Simulation summary

According to PBEsol+DMFT, a neutral O monovacancy (VO) (next to 1 Co and 1 Ge) in melilite-type CoBa2Ge2O7 (calculated in a cell of 24 atoms) has a largest local d moment surviving at long times in the paramagnet of 2.881 Bohr magnetons and a largest instantaneous d-shell moment m_inst of 2.908 Bohr magnetons.
According to PBEsol+DMFT, a CrCuBaTe3(010) slab (#11) (slab thickness = 4.2 Å) has a largest local d moment surviving at long times in the paramagnet of 3.668 Bohr magnetons and a largest instantaneous d-shell moment m_inst of 3.858 Bohr magnetons.
At the PBEsol+DMFT level, NiS2 (#14) shows a largest local d moment surviving at long times in the paramagnet of 0.092 Bohr magnetons, a largest instantaneous d-shell moment m_inst of 0.997 Bohr magnetons and a quasiparticle mass enhancement of 1.306.
At the PBEsol+DMFT level, a neutral O vacancy (site 2 of 3) in KLaFe2O6 (P4/mmm) (40-atom cell) shows a largest local d moment surviving at long times in the paramagnet of 4.091 Bohr magnetons and a largest instantaneous d-shell moment m_inst of 4.205 Bohr magnetons.
At the PBEsol+DMFT level, Ta at the Sn position (TaSn) in hexagonal SnTi3 (1/6 substitution) shows a largest local d moment surviving at long times in the paramagnet of 0.286 Bohr magnetons and a largest instantaneous d-shell moment m_inst of 1.702 Bohr magnetons.
At the PBEsol+DMFT level, a (11-20) film of BaNiF6 (about 11 Å thick, with Cl for the outermost F) shows a largest local d moment surviving at long times in the paramagnet of 1.703 Bohr magnetons, a largest instantaneous d-shell moment m_inst of 1.807 Bohr magnetons and a quasiparticle mass enhancement of 1.344.
According to PBEsol+DMFT, Pd at the Co position (PdCo) in full-Heusler Co2FeGe (1/16 substitution) has a largest local d moment surviving at long times in the paramagnet of 2.591 Bohr magnetons and a largest instantaneous d-shell moment m_inst of 2.771 Bohr magnetons.
At the PBEsol+DMFT level, Pd at the Sc position (PdSc) in rocksalt ScS (1/16 substitution) shows a largest local d moment surviving at long times in the paramagnet of 0.006 Bohr magnetons and a largest instantaneous d-shell moment m_inst of 0.691 Bohr magnetons.
At the PBEsol+DMFT level, Rh4Mo (#139) shows a largest local d moment surviving at long times in the paramagnet of 0.160 Bohr magnetons, a largest instantaneous d-shell moment m_inst of 1.770 Bohr magnetons and a quasiparticle mass enhancement of 1.205.
At the PBEsol+DMFT level, Ni2SrGe (#194) shows a largest local d moment surviving at long times in the paramagnet of 0.064 Bohr magnetons and a largest instantaneous d-shell moment m_inst of 0.943 Bohr magnetons.
At the PBEsol+DMFT level, the (111) surface of CoPt3 (Pm-3m) (11.1 Å film) shows a largest local d moment surviving at long times in the paramagnet of 1.858 Bohr magnetons and a largest instantaneous d-shell moment m_inst of 2.020 Bohr magnetons.
According to PBEsol+DMFT, a neutral Cu vacancy (next to 4 Al, 4 Cu and 4 Nb) in TaNbCu3Al3 (P4mm) (32-atom cell) has a largest local d moment surviving at long times in the paramagnet of 0.271 Bohr magnetons and a largest instantaneous d-shell moment m_inst of 1.821 Bohr magnetons.
According to PBEsol+DMFT, WRuO5 (#38) (with -0.75% equibiaxial strain parallel to (100) in the ordered crystal's frame) has a largest local d moment surviving at long times in the paramagnet of 0.207 Bohr magnetons and a largest instantaneous d-shell moment m_inst of 1.544 Bohr magnetons.
According to PBEsol+DMFT, Si at the Sb position (SiSb) in Mn2SrSb2 (#164) (1/12 substitution) has a largest local d moment surviving at long times in the paramagnet of 4.728 Bohr magnetons and a largest instantaneous d-shell moment m_inst of 4.758 Bohr magnetons.
According to PBEsol+DMFT, Lu2FeS4 (Fd-3m) has a largest local d moment surviving at long times in the paramagnet of 3.444 Bohr magnetons and a largest instantaneous d-shell moment m_inst of 3.508 Bohr magnetons.
According to PBEsol+DMFT, Ga at the vanadium position (Ga_{V}) in layered perovskite VSr2O4 (1/5 substitution) has a largest local d moment surviving at long times in the paramagnet of 0.574 Bohr magnetons and a largest instantaneous d-shell moment m_inst of 1.519 Bohr magnetons.
At the PBEsol+DMFT level, Ti8C2N (#12) shows a largest local d moment surviving at long times in the paramagnet of 0.132 Bohr magnetons, a largest instantaneous d-shell moment m_inst of 1.603 Bohr magnetons and a quasiparticle mass enhancement of 1.204.
At the PBEsol+DMFT level, ThCr2Si2-type TbFe2Ge2 (I4/mmm) shows a largest local d moment surviving at long times in the paramagnet of 0.567 Bohr magnetons, a largest instantaneous d-shell moment m_inst of 1.822 Bohr magnetons and a quasiparticle mass enhancement of 1.631.
According to PBEsol+DMFT, a neutral O vacancy (next to 5 Mg and 1 V) in CaMg6VO8 (P4/mmm) (32-atom cell) has a largest local d moment surviving at long times in the paramagnet of 2.960 Bohr magnetons and a largest instantaneous d-shell moment m_inst of 3.059 Bohr magnetons.
According to PBEsol+DMFT, Fe at the Ni position (FeNi) (next to 8 Ni and 5 Si) in Ni3IrSi2 (#26) (1/12 substitution) has a largest local d moment surviving at long times in the paramagnet of 1.601 Bohr magnetons and a largest instantaneous d-shell moment m_inst of 2.150 Bohr magnetons.
At the PBEsol+DMFT level, Co at the Pd position (CoPd) in Ga4NiPd2Ca (#166) (1/8 substitution) shows a largest local d moment surviving at long times in the paramagnet of 0.250 Bohr magnetons and a largest instantaneous d-shell moment m_inst of 1.397 Bohr magnetons.
At the PBEsol+DMFT level, a NiPt4Co2Fe3(110) slab (#25) (slab thickness = 4.3 Å) shows a largest local d moment surviving at long times in the paramagnet of 2.825 Bohr magnetons and a largest instantaneous d-shell moment m_inst of 2.979 Bohr magnetons.
According to PBEsol+DMFT, a neutral P interstitial in CrPO4F (C2/c) (28-atom cell) has a largest local d moment surviving at long times in the paramagnet of 3.931 Bohr magnetons and a largest instantaneous d-shell moment m_inst of 3.977 Bohr magnetons.
According to PBEsol+DMFT, CsCl-type CoTi has a largest local d moment surviving at long times in the paramagnet of 0.491 Bohr magnetons and a largest instantaneous d-shell moment m_inst of 1.627 Bohr magnetons.